First-principles data

amorphous InGaZnO4 (cooled at 270 K/ps), Ga atom (bonded to 5 O; to 4 O without the defect; 3.81 Å from the defect) at an O vacancy holding two H (charge +2; as one H on metal and a hydroxyl; the missing O was bonded to 1 In, 1 Ga and 2 Zn; nearest metals Ga at 1.8 Å, Zn at 2.1 Å, In at 2.3 Å, Zn at 2.5 Å and Zn at 3.3 Å) / r2SCAN meta-GGA (remark: not checked against measurements; a learned potential made the glass; without the cell's charged background, about 0.2 eV higher per unit of positive charge; with the core hole its sign may differ) / initial-state Ga 1s binding-energy shift (relative to its element's mean in the defect-free film): 0.09 eV / initial-state Ga 1s binding-energy shift (relative to the same atom without the defect): 0.17 eV